Calculated properties

Q: What does HSE give for Ge_Ga with added H near the a-SiO₂/a-InGaZnO₄ interface (distance from interface 1 into the amorphous InGaZnO₄: 2.5 Å) (remark: one site in one model; shallow levels aren't counted)?
A: The lowest-formation-energy charge state across the whole amorphous InGaZnO₄ band gap is 2 e.